DFT results

[HISS] peroxide defect formed by hole self-trapping (charge state +2) in amorphous In-Ga-Zn-O (In:Ga:Zn = 3:1:2), on atoms no more than a few Å from an O site at the VB top that originally had one Zn–O bond of 1.96 Å and In–O bonds of 2.05 and 2.07 Å (remark: a learned potential made the glass; not checked against measurements, and a related check on crystals missed; a single hole may be bound too weakly; one site in one model): effective U of the defect = -0.33 eV
[HISS] a-HfO2/a-Al2O3 interface with a nearby oxygen vacancy, at a depth of 0.5 Å in amorphous Al2O3 from interface 2, with 2 Al and 1 Hf nearest neighbors (remark: one site in one model; the same calculation in HSE06 missed its lab check): effective correlation energy U_eff at charge state 0 = 2.33 eV, effective correlation energy U_eff at charge state -1 = -0.17 eV
[HSE06 (relaxed in HSE06)] O2_i molecule in a-In-Ga-Zn-O at an In:Ga:Zn atomic ratio of 5:1:6, at the edge of a void, settling at charge 0 as a triplet O2 molecule attached by a 2.27 Å O–Zn bond, the remaining O having zero metal coordination (remark: a learned potential made the glass; not checked against measurements, and a related check on crystals missed; one site in one model): effective U of the defect = 0.28 eV
[r2SCAN meta-GGA] peroxide defect formed by hole self-trapping (charge state +2) in amorphous In-Ga-Zn-O (In:Ga:Zn = 2:1:1), on atoms no more than a few Å from an O site at the VB top that originally had one Ga–O bond of 1.84 Å and Zn–O bonds of 1.87 and 1.89 Å (remark: a learned potential made the glass; not checked against measurements, and a related check on crystals missed; a single hole may be bound too weakly; one site in one model; the holes would rather be in the valence band): effective U of the defect = 0.09 eV